Crystal	Case	Functional	Remark	Result
bare anatase TiO2(101)	ordered monolayer of the phosphonic acid C2H7O3P (R-PO(OH)2 → RPO3H* + H*, R = ethyl, H* on a surface anion), 2.58 molecules per nm², 1 per cell	BEEF-vdW on rev-vdW-DF2 geometries	this kind of calculation missed its lab check; such changes were mostly too negative	coating-induced vacuum level shift without band bending -1.52 eV
SiHF2(ads) → SiHF(ads) + F(ads) on Si-terminated PtSi(011) (axes b < a < c)	-	rev-vdW-DF2	not checked against measurements	energy change of the surface reaction, each species adsorbed on its own -0.21 eV